{"formula": "InCl₃·(CH₃)₃CNH₂ adduct preceding gas-phase protolysis to In((CH₃)₃CNH)Cl₂ and HCl", "case": "singlet", "xc": "ωB97M-V//ωB97X-D3(BJ)", "remark": "not checked against measurements", "enthalpy minus the summed enthalpies of the isolated reactants, all at 298 K [kJ mol⁻¹]": -143.1}
{"formula": "aluminum nitride", "case": "pair made of Be substituting for Al and Ga substituting for Al, charge -1", "xc": "DFT-r2SCAN", "remark": "such values missed their lab check, which had only other elements", "average change in aluminum 2p binding energy from its perfect-crystal value for 2 atoms 2.6 Å from the defect center (initial-state approximation) [eV]": -0.57, "average change in aluminum 2p binding energy from its perfect-crystal value for 2 atoms 2.7 Å from the defect center (initial-state approximation) [eV]": -0.60, "initial-state shift in Al 2p core-electron binding energy (ΔCEBE) from its perfect-crystal value, for a single atom 3.7 Å from the defect center [eV]": -0.54, "average change in aluminum 2p binding energy from its perfect-crystal value for 2 atoms 4.3 Å from the defect center (initial-state approximation) [eV]": -0.55}
{"formula": "rhombohedral lanthanum aluminate", "sg": "R-3c, rhombohedral", "case": "pair made of N substituting for O and an O vacancy, in its lowest form at each charge", "xc": "DD-r2SCAN", "remark": "rough, as the host's stress is far from linear; not checked against measurements", "rate of change with pressure of ET − EV for the (0/-1) level [meV/GPa]": 1, "∂(E_CBM − ε(0/-1))/∂P [meV/GPa]": -9}
{"formula": "bare GaN(10-10) surface", "case": "C atom (bonded to 2 O, and to N of the surface) of intact adsorbed CO2, coverage 1.01 per nm²", "xc": "HSE06 ΔSCF on r2SCAN+rVV10 geometries", "remark": "its lab check passed, but had no case like this; less sure, as electrons probably drifted into a level that the hole pulls down", "binding energy Eb of the carbon 1s level with respect to the vacuum level of the surface without adsorbates (calibrated to one measured line) [eV]": 293.98}